Computed values

According to DFT (r2SCAN), Br_i migration in CuAl2 (I4/mcm, #140) (remark: not checked against measurements; the small cell strains the interstitial, raising its energy; the small cell strains the saddle, raising its energy; the whole cell distorts at a saddle, so it may depend much on the cell's size; one hop wasn't confirmed by a DFT saddle, so a barrier may be higher) has a diffusion barrier along [001] without ZPE correction of 1.31 eV and an E_m along [001] (with ZPE) of 1.29 eV.